Simulation summary

compound; case; theory; remark; result
mixed H/F-terminated Ge(100)-(2×1), made from the one-H-per-dimer-atom surface by replacing 1.6 H per nm² with F; periodic surface cell, 1.28 nm² in area; r2SCAN+rVV10; this method missed its lab check on level shifts; "energy of the highest occupied electronic state in the slab's upper half, with the vacuum level at zero -5.50 eV; E_CBM − E_vac for the slab's top half -4.11 eV"
alpha-alumina; As on the O site, spin state with total moment 0 μB for defect charge +3 and 1 μB for defect charge +2, metastable form of the defect at charge +3; HSE06 hybrid DFT; "it has rearranged away from the named sites; one charge is never the lowest (negative U); such barriers missed their lab check, and real ones can be far lower"; "Marcus barrier for electron capture in charge state +3 1.08 eV; classical h⁺ capture barrier (CCD curve crossing, q_initial = +2) 0.26 eV; Marcus-theory energy barrier to hole capture, initial charge +2 0.09 eV"
amorphous SrTiO3; reaction Sr-O + NH3 → Sr-NH2 + H-O of one molecule with one Sr-O bond, mean over 3 typical bonds; r2SCAN on r2SCAN+rVV10 geometries; "the same calculation in r2SCAN+rVV10 missed its lab check on reaction energies; a learned potential made the glass; the search is unsure in glasses with a metal; at some sites the attacked bond doesn't fully break"; ΔrE relative to the infinitely separated molecule and glass, negative if exoergic 1.52 eV
SiHCl3(ads) → SiHCl2(ads) + Cl(ads) over EtCp-precovered (1.9 per nm²) Co/Si-terminated CoSi(100); slab area 1.56 × 10⁻¹⁴ cm² per cell; harmonic transition-state theory on RPBE//rev-vdW-DF2; "it may split as it lands; DFT didn't follow the whole path; the reactant is unbound in this method, so this means little"; "log10(k1/s⁻¹), forward step, T = 200 °C 8.4; log10(k1/s⁻¹), forward step, T = 300 °C 9.1; log10(k1/s⁻¹), forward step, T = 400 °C 9.6"
A-type lanthanum oxide; N on the O site neighboring an O monovacancy, charge state -1, occupying a 4-coordinated and a 6-coordinated O site, Cs point symmetry; HSE06 at r2SCAN's lattice; -; average N–La bond length over 4 bonds to the defect N 2.340 Å
α-cristobalite SiO2(101) with 4.9 single silanols per nm²; band of the Si-O stretch of OH bonded to Ru and Si (one mode per cell) at the reacting site after the step O-Ru(C5H5)* + HCOOH → O-Ru(O2CH)* + CpH (earlier: RuCp2 binds at O-H and loses Cp as CpH), 1.6 nm² cell; r2SCAN+rVV10; "not checked against measurements; the product may have lower forms; less sure, as it couples to atoms that were held"; IR intensity per cell from the dynamic dipole normal to the surface 21 km/mol
zinc blende indium phosphide; C on the P site neighboring Se on the P site, most stable geometry for each charge state; DD-r2SCAN; -; "lowest eigenvalue of the elastic dipole tensor in charge state 0 (positive for lattice expansion) -6.9 eV; intermediate eigenvalue of the elastic dipole tensor in charge state 0 (positive for lattice expansion) -6.8 eV; maximum eigenvalue of the elastic dipole tensor Pij for q = 0 (positive = expansive) -5.9 eV"
bare monoclinic WO3(001); ordered monolayer of the carboxylic acid C7HF5O2 (R-COOH → RCOO* + H*, R = pentafluorophenyl, H* on a surface anion), 1.84 molecules per nm², 1 per cell; BEEF-vdW on rev-vdW-DF2 geometries; "this kind of calculation missed its lab check; such changes were mostly too negative; protons moved, so the layer isn't quite the equation's product"; work function shift ΔΦ on coating (vacuum-level step, excluding band bending) -0.79 eV